LDA gives the (100) facet of TiAl2SrO6 (C2/c, No. 15) (film thickness 7.8 Å) (remark: doubtful: it includes the strain energy of another functional's geometry) an E_surf of 0.69 J m⁻².

PBEsol predicts that Al3Co3WTi (P-4m2, No. 115) has a near-Fermi-level density of states (DOS, window half-width ≈ 0.4 eV) of 1.015 states/eV per atom, a spin polarization near E_F of 0.56 % and a maximum local spin moment of 0.149 μB.

r2SCAN+D3(BJ) predicts that a Ge-for-Pt substitution in In2Pt3 (P6_3/mmc, No. 194) (1 in every 24 substituted) (remark: doubtful: it includes the strain energy of another functional's geometry) has a ΔE_sub of 1.45 eV.

rev-vdW-DF2 gives a 2D sheet of SnNbSe4 (C2/m, No. 12) (2 ML) (remark: doubtful: the cells may differ in a second way, such as a distortion that only some of them made, so their differences needn't come from the stated change) a cleavage energy E_cl of 0.35 J m⁻².

r2SCAN predicts that a Te-for-Po substitution in Cs2PoAt6 (Fm-3m, No. 225) (1 in every 4 substituted) has a cell length a of 12.25 Å, an average distance from the dopant site to its 6 nearest neighbors of 3.063 Å and a relative change in volume per atom of -0.649 %.

r2SCAN+D3(BJ) gives Pt12NbTa3 (Fmm2, No. 42) a near-Fermi-level density of states (DOS, window half-width ≈ 0.4 eV) of 0.513 states/eV per atom.

PBEsol gives the (10-10) surface of Nb4V2Mo3 (P-3m1) (11.6 Å film) an E_surf of 2.96 J m⁻².

r2SCAN gives a neutral Rh-on-Cu antisite defect in InCuPdRh (F-43m, No. 216) (calculated in a cell of 32 atoms) a near-Fermi-level density of states (DOS, window half-width ≈ 0.4 eV) of 0.504 states/eV per atom.